First-principles data

Q: What does DD-r2SCAN give for As on Si's site next to a vacancy of Si in α-quartz SiO2 in P3221 (in its lowest form at each charge) (remark: depends on the cell's size; the supercell may bias an open shell's anisotropy; not checked against measurements)?
A: The ∂E^f/∂ε_biax, (001) plane, tensile ε > 0, q = +1, EF = VBM is -47 meV/%, the strain derivative of the defect formation energy for uniaxial stress along [100] (tensile strain positive), charge state +1, EF at the VBM, minimum over defect orientations is -96 meV/% and the maximum strain derivative of the defect formation energy over orientations, uniaxial tension along [100], charge state +1, Fermi level at the VBM is 32 meV/%.

Q: What does r²SCAN give for the N_O-Ba_Hf associate in baddeleyite-type hafnia (most favourable atomic arrangement for each defect charge) (remark: the supercell may bias an open shell's anisotropy; not checked against measurements)?
A: The ∂E^f/∂ε_biax, (001) plane, tensile ε > 0, q = +2, EF = VBM is -309 meV/% and the linear coefficient of E_f(ε) for uniaxial stress in the [100] direction, ε > 0 in tension, charge state +2, εF at the VBM is -64 meV/%.

Task: estimate the DD-r2SCAN result for the H_i-Al_Ge associate in alpha-quartz germania (most favourable atomic arrangement for each defect charge) (remark: the supercell may bias an open shell's anisotropy; not checked against measurements).
Answer: ∂E^f/∂ε_biax, (001) plane, tensile ε > 0, q = +1, EF = VBM -2 meV/%, strain derivative of the defect formation energy for uniaxial stress along [100] (tensile strain positive), charge state +1, EF at the VBM, minimum over defect orientations -22 meV/% and maximum strain derivative of the defect formation energy over orientations, uniaxial tension along [100], charge state +1, Fermi level at the VBM 10 meV/%

Task: estimate the HSE06 result for the point defect Re_Al in alpha-aluminum oxide in R-3c (most favourable atomic arrangement for each defect charge) (remark: the supercell may bias an open shell's anisotropy; not checked against measurements).
Answer: ∂E^f/∂ε_biax, (001) plane, tensile ε > 0, q = -1, EF = VBM -331 meV/%, strain derivative of the defect formation energy for uniaxial stress along [100] (tensile strain positive), charge state -1, EF at the VBM, minimum over defect orientations -121 meV/% and maximum strain derivative of the defect formation energy over orientations, uniaxial tension along [100], charge state -1, Fermi level at the VBM -111 meV/%

Task: estimate the r²SCAN result for the V_Ga-Ca_Ga associate in β-gallium(III) oxide in C2/m (most favourable atomic arrangement for each defect charge) (remark: the supercell may bias an open shell's anisotropy; not checked against measurements).
Answer: ∂E^f/∂ε_biax, (001) plane, tensile ε > 0, q = -1, EF = VBM -289 meV/% and linear coefficient of E_f(ε) for uniaxial stress in the [100] direction, ε > 0 in tension, charge state -1, εF at the VBM -94 meV/%

Task: estimate the DD-r2SCAN result for the Ti_In-C_O associate in bixbyite indium(III) oxide in Ia-3 (most favourable atomic arrangement for each defect charge) (remark: the supercell may bias an open shell's anisotropy; not checked against measurements).
Answer: minimum dE_f/dε over defect orientations for biaxial tensile strain in the (001) plane, q = +2, EF at the VBM -65 meV/%, (dE_f/dε_∥)_max over orientations, (001) biaxial strain, tension positive, q = +2, EF = E_VBM 90 meV/%, strain derivative of the defect formation energy for uniaxial stress along [110] (tensile strain positive), charge state +2, EF at the VBM, minimum over defect orientations -25 meV/% and maximum strain derivative of the defect formation energy over orientations, uniaxial tension along [110], charge state +2, Fermi level at the VBM 44 meV/%

Task: estimate the HSE06 result for Ti on Mg's site next to interstitial H in MgO in Fm-3m (in its lowest form at each charge) (remark: the supercell may bias an open shell's anisotropy; not checked against measurements).
Answer: minimum dE_f/dε over defect orientations for biaxial tensile strain in the (001) plane, charge state 0 -120 meV/%, max. slope of formation energy vs. (001) biaxial tensile strain across orientational variants of the defect, charge 0 -101 meV/%, strain sensitivity of the defect formation energy under [110] uniaxial tensile stress, signed minimum over orientations (q = 0) -69 meV/% and strain derivative of the defect formation energy for uniaxial stress along [110] (tensile strain positive), charge state 0, maximum over defect orientations -45 meV/%

Q: What does DD-r2SCAN give for the Mg_Si-Mg_Si associate in β-silicon nitride in P6_3/m (most favourable atomic arrangement for each defect charge) (remark: the pair may not be bound; the supercell may bias an open shell's anisotropy; not checked against measurements)?
A: The ∂E^f/∂ε_biax, (001) plane, tensile ε > 0, q = -3, EF = VBM is -457 meV/%, the strain derivative of the defect formation energy for uniaxial stress along [100] (tensile strain positive), charge state -3, EF at the VBM, minimum over defect orientations is -203 meV/% and the maximum strain derivative of the defect formation energy over orientations, uniaxial tension along [100], charge state -3, Fermi level at the VBM is -86 meV/%.